Computed values

Crystal, Symmetry, System, Theory, Remark, Result
cubic Pt7Ti, "Fm-3m, cubic", -, r²SCAN, -, density 19.25 g/cm³; mean distance to the nearest neighbour 2.783 Å; lattice constant a 7.872 Å; mean distance from the Pt site to its 12 nearest neighbours 2.783 Å
tetragonal PbHfMg2, "P4/mmm, tetragonal", +2.25% shear strain between [100] and [001], LDA, -, density of states within about 0.2 eV of the Fermi level 0.436 states/eV per atom; mean Fermi velocity 6.030 10⁵ m/s; energy relative to the unstrained cell 1.782 meV/atom; shear stress 1.196 GPa
Tl2MnFCl3, Immm, -, r²SCAN, not the ground state, net moment 0.7 μB/atom
tetragonal CuMgO2, "I4mm, tetragonal", -, r2SCAN+D3(BJ), doubtful, density of states within about 0.2 eV of the Fermi level 0.177 states/eV per atom; mean Fermi velocity 6.698 10⁵ m/s